DFT results

Compound & Space group & Functional & Pb-site bond length averaged over the 8 nearest neighbours [angstrom] \\
\hline
lead magnesium tungstate & P21/c & r²SCAN & 2.722 \\
LaPbHfAs3 & P21/m & PBEsol & 3.139 \\
HgInPb & C2/m & PBEsol & 3.189 \\
PbPdSe2O6 & C2/c & HSE06 & 2.721 \\